Simulation summary

- trigonal CMoW (space group P3m1): revTPSS density of states within about 0.2 eV of the Fermi level 0.461 states/eV per atom, mean Fermi velocity 6.630 10⁵ m/s
- orthorhombic F3Y (space group Pnma), +4.5% biaxial strain in the (001) plane: HSE06@PBE computed band gap 9.94 eV
- rhombohedral ordered In0.5Ga0.5As0.5Sb0.5 (space group R3m), -1.5% biaxial strain in the (0001) plane: LDA volume 27.3 Å³/atom
- thortveitite-type As2Mg2O7: PBE shortest distance from O to its first shell of neighbours 1.693 Å, longest distance from O to its first shell of neighbours 1.735 Å